{"formula": "ZrNi₄Sn", "sg": "No. 216", "xc": "r2SCAN", "volume-normalized absorption cross section of a small nanosphere in water (400–700 nm) [μm²/μm³]": 11, "volume-normalized absorption cross section of a small nanosphere in water (700–1350 nm) [μm²/μm³]": 3.4}
{"formula": "Y₃RhPt₂GaSn₂", "sg": "No. 38", "xc": "r2SCAN", "density of electronic states at εF [per eV per atom]": 0.46}
{"formula": "YMgCrS4", "sg": "Imma", "xc": "r2SCAN", "convex hull distance ΔE_hull [meV atom⁻¹]": 74, "cohesive energy per atom [eV atom⁻¹]": 4.67, "density [g/cm^3]": 3.21}
{"formula": "YIrPdSi₂", "sg": "No. 119", "xc": "r2SCAN", "lightness (L*)": 78, "CIELAB a*": -4, "colour coordinate b*": 8, "CIELAB chroma C*": 9}
{"formula": "C₂H₇CoO₈P", "sg": "No. 14", "xc": "r2SCAN+U+rVV10", "⟨V_Bader⟩(Co) [Å3]": 9.3, "⟨V_Bader⟩(H) [Å3]": 2.1, "⟨V_Bader⟩(C) [Å3]": 6.2, "⟨V_Bader⟩(P) [Å3]": 3.5, "⟨V_Bader⟩(O) [Å3]": 14.7}
{"formula": "KHS₂O₇", "sg": "No. 14", "xc": "r2SCAN", "zz component of the K electric-field-gradient tensor in its principal axis system [×10²¹ V/m²]": -1.29, "EFG asymmetry parameter η at the K site": 0.13, "absolute value of the nuclear quadrupole coupling constant of potassium [MHz]": 1.88, "highest pure quadrupole resonance frequency of potassium [MHz]": 0.943, "zz component of the H electric-field-gradient tensor in its principal axis system [×10²¹ V/m²]": 2.19, "EFG asymmetry parameter η at the H site": 0.18}
{"formula": "TlFe2Cl8", "sg": "C2/m", "xc": "r2SCAN+U+rVV10", "zz component of the Tl electric-field-gradient tensor in its principal axis system [×10²¹ V/m²]": 8.19, "EFG asymmetry parameter η at the Tl site": 0.86, "zz component of the Fe electric-field-gradient tensor in its principal axis system [×10²¹ V/m²]": -4.89, "EFG asymmetry parameter η at the Fe site": 0.19}
{"formula": "TiTaNiPd", "sg": "P4mm", "xc": "r2SCAN", "density of electronic states at εF [per eV per atom]": 0.49}
{"formula": "LaYIr₄Si₄", "sg": "No. 123", "xc": "r2SCAN", "single-crystal elastic constant C11 [GPa]": 327, "single-crystal elastic constant C12 [GPa]": 138, "single-crystal elastic constant C13 [GPa]": 94.4, "single-crystal elastic constant C33 [GPa]": 231, "single-crystal elastic constant C44 [GPa]": 113, "single-crystal elastic constant C66 [GPa]": 151}
{"formula": "RbTl₂Sn₂I₇", "sg": "No. 44", "case": "119Sn Mössbauer effect", "xc": "r2SCAN+rVV10", "Sn IS vs. CaSnO₃ or SnO₂ [mm/s]": 3.68, "quadrupolar splitting for Sn [mm/s]": 0.53, "zz component of the Sn electric-field-gradient tensor in its principal axis system [×10²¹ V/m²]": -5.91, "EFG asymmetry parameter η at the Sn site": 0.69}
{"formula": "AgCu₄F₇", "sg": "No. 44", "xc": "r2SCAN+U", "⟨V_Bader⟩(Ag) [Å3]": 20.4, "⟨V_Bader⟩(Cu) [Å3]": 10.3, "⟨V_Bader⟩(F) [Å3]": 12.4}
{"formula": "AgCuS", "sg": "No. 70", "xc": "r2SCAN", "electron effective mass me* along the b direction [m0]": 0.14, "electron mass parallel to the c-axis [m0]": 0.25, "electron effective mass along the a axis [m0]": 0.57}
{"formula": "RbMnAs", "sg": "No. 129", "xc": "r2SCAN+rVV10", "bulk/shear modulus ratio": 1.52, "P-wave velocity VP [km s⁻¹]": 3.39, "shear wave velocity [km s⁻¹]": 2.01, "Debye-averaged speed of sound [km s⁻¹]": 2.23, "ΘD [K]": 224, "theoretical minimum κL [W/(m K)]": 0.47}
{"formula": "OsC3O3I2", "sg": "C2/m", "xc": "r2SCAN with spin–orbit coupling", "SOC-induced valence-band spin splitting [meV]": 0.00, "α (VB spin splitting) [eV Å]": 0.00, "energy separation of the spin-split conduction bands [meV]": 0.00, "linear spin-splitting coefficient of the conduction band [eV Å]": 0.00}
{"formula": "Tl₂U₂TiSe₆", "sg": "No. 12", "xc": "r2SCAN+rVV10", "mean atomic volume [Å³ per atom]": 29.4}
{"formula": "K4ZnP2", "sg": "R-3m", "xc": "r2SCAN+rVV10 shifted to the HSE06 gap", "calculated absorption onset relative to the band gap [eV]": 0.78, "direct absorption onset at α = 10 μm⁻¹ [eV]": 2.83, "α_direct at λ = 589 nm [per μm]": 0.22, "ideal solar cell efficiency for a 0.5 μm thick absorber with direct absorption only [%]": 11.3}